Calculated properties

gaseous CH2Br2, name: dibromomethane by ωB97M-V//ωB97X-D3(BJ) → IE_v 10.40 eV
gaseous MgH(iPr), name: hydrido(isopropyl)magnesium by CCSD(T)//ωB97X-D3(BJ) (remark: not checked against measurements) → IE_v 8.25 eV, ionization energy (adiabatic) 7.60 eV, adiabatic electron affinity E_ea 0.19 eV, vertical detachment energy (VDE) of the anion 0.62 eV
gaseous InMeEt, name: ethyl(methyl)indium by CCSD(T)//ωB97X-D3(BJ) (remark: not checked against measurements) → IE_v 6.66 eV, ionization energy (adiabatic) 5.77 eV, vertical first electron affinity 0.89 eV, adiabatic electron affinity E_ea 1.34 eV, vertical detachment energy (VDE) of the anion 1.54 eV
gaseous Ca(O2CH)2, name: bis(formato)calcium by r2SCAN-D4//ωB97X-D3(BJ) (remark: not checked against measurements) → IE_v 9.87 eV, adiabatic ionization energy (AIE) including structural rearrangement of the cation 9.69 eV, adiabatic electron affinity E_ea 0.36 eV, vertical detachment energy (VDE) of the anion 0.73 eV
gaseous InCl(NH3), name: amminechloroindium by B2GP-PLYP-D3(BJ)//ωB97X-D3(BJ) (remark: not checked against measurements) → IE_v 8.67 eV, ionization energy (adiabatic) 8.19 eV, adiabatic electron affinity (anion is a weakly bound complex of fragments) 0.16 eV, vertical photodetachment energy of the anion (loosely associated fragments) 0.62 eV
gaseous TiF4(AsH3), name: (arsine)tetrafluorotitanium by B2GP-PLYP-D3(BJ)//ωB97X-D3(BJ) (remark: not checked against measurements) → IE_v 11.09 eV, first adiabatic ionization energy (cation fragmented but still loosely held together) 9.50 eV, vertical first electron affinity 0.55 eV, adiabatic electron affinity E_ea 1.60 eV, vertical detachment energy (VDE) of the anion 2.72 eV
gaseous ZrF3(NH2), name: amidotrifluorozirconium by PBE0-D3(BJ)//ωB97X-D3(BJ) (remark: not checked against measurements) → IE_v 10.46 eV, ionization energy (adiabatic) 9.72 eV, adiabatic electron affinity E_ea 0.20 eV, vertical detachment energy (VDE) of the anion 1.54 eV
gaseous Te(CF3)Cl, name: chloro(trifluoromethyl)tellurium by PBE0-D3(BJ)//ωB97X-D3(BJ) (remark: not checked against measurements) → IE_v 9.14 eV, ionization energy (adiabatic) 8.96 eV, vertical first electron affinity 1.01 eV, adiabatic electron affinity E_ea 2.06 eV, vertical detachment energy (VDE) of the anion 3.55 eV
gaseous Si(OtBu)2, name: bis(tert-butoxo)silicon by r2SCAN-D4//ωB97X-D3(BJ) (remark: not checked against measurements) → IE_v 8.10 eV, ionization energy (adiabatic) 7.55 eV
gaseous CO, name: carbon monoxide by B2GP-PLYP-D3(BJ)//ωB97X-D3(BJ) → IE_v 14.03 eV, ionization energy (adiabatic) 14.03 eV
gaseous InCpCl2, name: dichloro(cyclopentadienyl)indium by PBE0-D3(BJ)//ωB97X-D3(BJ) (remark: not checked against measurements) → IE_v 9.04 eV, adiabatic ionization energy (AIE) including structural rearrangement of the cation 8.35 eV, vertical first electron affinity 0.56 eV, adiabatic electron affinity including structural rearrangement of the anion 1.98 eV, VDE of the rearranged anion 3.24 eV
gaseous Au(C2H4), name: (ethylene)gold by PBE0-D3(BJ)//ωB97X-D3(BJ) (remark: not checked against measurements) → IE_v 7.07 eV, ionization energy (adiabatic) 6.75 eV, vertical first electron affinity 0.82 eV, adiabatic electron affinity (anion is a weakly bound complex of fragments) 1.69 eV, vertical photodetachment energy of the anion (loosely associated fragments) 2.17 eV
gaseous BMe2(OSiMe3), name: dimethyl(trimethylsiloxy)borane by PBE0-D3(BJ)//ωB97X-D3(BJ) (remark: not checked against measurements) → IE_v 9.37 eV, ionization energy (adiabatic) 8.81 eV
gaseous MoO2Et, name: ethyldioxomolybdenum by r2SCAN-D4//ωB97X-D3(BJ) (remark: not checked against measurements) → IE_v 8.28 eV, ionization energy (adiabatic) 8.18 eV, vertical first electron affinity 1.06 eV, adiabatic electron affinity including structural rearrangement of the anion 2.60 eV, VDE of the rearranged anion 3.24 eV
gaseous Hf(NMe2)2(NEtMe), name: bis(dimethylamido)(ethylmethylamido)hafnium by ωB97M-V//ωB97X-D3(BJ) (remark: not checked against measurements) → IE_v 5.38 eV, ionization energy (adiabatic) 5.19 eV
gaseous MgCl(OH), name: chloro(hydroxo)magnesium by PBE0-D3(BJ)//ωB97X-D3(BJ) (remark: not checked against measurements) → IE_v 10.64 eV, ionization energy (adiabatic) 10.49 eV, vertical first electron affinity 0.30 eV, adiabatic electron affinity E_ea 0.79 eV, vertical detachment energy (VDE) of the anion 1.44 eV